According to DFT (r2SCAN), InScO3 (space group P6_3/mmc) (absolute temperature 300 K) has a lattice thermal conductivity κ_L in the a direction of 14 W/(m·K), a LTC along the b-axis of 14 W/(m·K) and a κ_L,c of 11 W/(m·K).
At the DFT (r2SCAN) level, GaCa3As3 (space group Pnma) (absolute temperature 300 K) shows a phonon thermal conductivity of 2.0 W/(m·K), a phonon thermal conductivity of the isotopically pure crystal of 2.0 W/(m·K), a κ_L at 100 nm grain size of 1.6 W/(m·K), a phonon thermal diffusivity D_ph of 1.2 mm²/s, a C_V/V of 1.60 MJ/(m³ K) and an anharmonic phonon line width in % of frequency (heat-capacity-weighted average) of 1.5.
According to r2SCAN+U, NiPtF6 (space group P-31c) (at 300 K) has a lattice thermal conductivity κ_L in the a direction of 7.4 W/(m·K), a LTC along the b-axis of 7.4 W/(m·K) and a κ_L,c of 9.8 W/(m·K).
According to r2SCAN+rVV10, CdRbBr3 (space group Pnma) (absolute temperature 300 K) has a phonon thermal conductivity of 0.67 W/(m·K), a phonon thermal conductivity of the isotopically pure crystal of 0.67 W/(m·K), a κ_L at 100 nm grain size of 0.59 W/(m·K), a phonon thermal diffusivity D_ph of 0.50 mm²/s, a C_V/V of 1.32 MJ/(m³ K) and an anharmonic phonon line width in % of frequency (heat-capacity-weighted average) of 5.6.